* HCl-covered rutile SnO2(110) (2.3 HCl/nm², initially bare), lateral cell area of 1.29 nm²: r²SCAN+rVV10 (remark: from a provisional projection; sensitive to the slab's thickness) ICOHP(Cl-Sn), mean for added Cl bonded to 1 Sn -5.02 eV, mean ICOBI per Cl–Sn bond, added Cl with 1 Sn neighbours 0.67